DFT results

Calculations on the reaction La-O + HCl → La-Cl + H-O of one molecule with one La-O bond in glassy La$_{2}$O$_{3}$ (at one 2.82 Å bond picked as typical, with the attacked La bonded to 6 O, and the leaving O to 5 La at angles of 81°, 85°, 93° and 175° to the bond, in the product) with r²SCAN+rVV10 (remark: a learned potential made the glass; other bonds change too; the molecule falls apart with no barrier; the attacked bond doesn't fully break) yield a distance between the attacked La and the leaving O of 2.67 Å, a separation between the La under attack and the incoming molecule's Cl of 3.08 Å, a distance d(Cl–H) between the molecule's Cl and the H being transferred of 2.80 Å and a distance between the leaving O and the transferred H of 1.06 Å.